{"formula": "aqueous equilibrium [TeCl(OH)3(H2O)2] + Cl⁻ + H⁺ ⇌ [TeCl2(OH)2(H2O)] + 2 H2O", "xc": "LC-ωPBE-D3(BJ)/SMD//B3LYP-D4 with no outer waters and a literature proton hydration energy", "remark": "not checked against measurements, and ωB97M-V/SMD's mean absolute error on binding constants is 8.1 log units", "log10 of the equilibrium constant at 25 °C": 8.2}
{"formula": "reaction [NbO(OH)3(H2O)2] + C4H6O6 ⇌ [Nb(C4H4O6)(OH)3(H2O)] + 2 H2O in aqueous solution", "case": "ligand, in any protonation state: L-tartrate", "xc": "ωB97M-V/SMD//B3LYP-D4 with 12 explicit outer waters plus a DLPNO-CCSD(T) correction found without them", "remark": "not checked against measurements, and ωB97M-V/SMD's mean absolute error on binding constants is 1.8 log units", "log10 of the equilibrium constant at 25 °C": 3.1}
{"formula": "the aqueous equilibrium [MoO2F2(H2O)2] + HF ⇌ [MoOF3(OH)(H2O)] + H2O", "xc": "ωB97M-V/SMD//B3LYP-D4 with no outer waters", "remark": "not checked against measurements, and ωB97M-V/SMD's mean absolute error on binding constants is 8.1 log units", "log10 of the equilibrium constant at 25 °C": -3.0, "standard Gibbs energy of reaction at 25 °C [kJ/mol]": 17.0}
{"formula": "[MoO4]²⁻(aq) + C6H6O(aq) ⇌ [MoO3(C6H5O)(OH)]²⁻(aq)", "case": "ligand, in any protonation state: phenolate", "xc": "ωB97M-V/C-PCM//B3LYP-D4 with no outer waters", "remark": "not checked against measurements, and ωB97M-V/SMD's mean absolute error on binding constants is 8.1 log units", "log10 of the equilibrium constant at 25 °C": -8.5}
{"formula": "the aqueous equilibrium [MoO4]²⁻ + C2H4O2 ⇌ [MoO3(C2H3O2)(OH)]²⁻", "case": "ligand, in any protonation state: acetate", "xc": "DLPNO-CCSD(T)/CBS//B3LYP-D4 plus ωB97M-V/SMD solvation with no outer waters", "remark": "not checked against measurements, and ωB97M-V/SMD's mean absolute error on binding constants is 8.1 log units", "log10 of the equilibrium constant at 25 °C": -2.4}
{"formula": "conversion of aqueous [SnCl3(OH)3]²⁻ to [SnCl4(OH)2]²⁻ and H2O by H⁺ and Cl⁻ ions", "xc": "r2SCAN-D4/SMD//B3LYP-D4 with 12 explicit outer waters", "remark": "not checked against measurements, and ωB97M-V/SMD's mean absolute error on binding constants is 1.8 log units", "log10 of the equilibrium constant at 25 °C": -1.1}
{"formula": "the aqueous equilibrium [WOF4(OH)]⁻ + HF ⇌ [WOF5]⁻ + H2O", "xc": "LC-ωPBE-D3(BJ)/SMD//B3LYP-D4 with no outer waters", "remark": "not checked against measurements, and ωB97M-V/SMD's mean absolute error on binding constants is 8.1 log units", "log10 of the equilibrium constant at 25 °C": 3.7}
{"formula": "formation of [MoOF4(H2O)] and H2O from [MoOF3(OH)(H2O)] and HF in aqueous solution", "xc": "r2SCAN-D4/SMD//B3LYP-D4 with no outer waters", "remark": "not checked against measurements, and ωB97M-V/SMD's mean absolute error on binding constants is 8.1 log units", "log10 of the equilibrium constant at 25 °C": 1.4}